compound; case; method; remark; result
pristine NiAl(110); "surface Ni atom (bonded to 6 Al and 3 Ni, and to N of the adsorbate; 0.1 Å below the adsorbate-free surface's top heavy atom; one of 2 alike) beside adsorbed atomic N, 1.08 nm⁻² coverage"; PBEsol ΔSCF on r2SCAN+rVV10 geometries; "its lab check passed, but had no case like this; a bond of the surface opens"; "EB(Ni 2p3/2) (EF = 0, calibrated to one experimental line) 852.67 eV; ΔEB(Ni 2p3/2) relative to the substrate line -0.20 eV"
pristine (010) facet of Pnma NiSi (smallest lattice constant b); "surface Ni atom (bonded to 4 Si, and to Si of the adsorbate; level with the adsorbate-free surface's top heavy atom) beside reacted SiCl2 (split into ClSi (on Ni and Si) and Cl (on Si)), 0.89 nm⁻² coverage"; r2SCAN ΔSCF on r2SCAN+rVV10 geometries; "its lab check passed, but had no case like this; the thin slab distorts; the surface is metastable, as it has a lower form; its calibration, in a metal, may not carry over; other products may be lower"; EB(Ni 2p3/2) (EF = 0, calibrated to one experimental line) 853.32 eV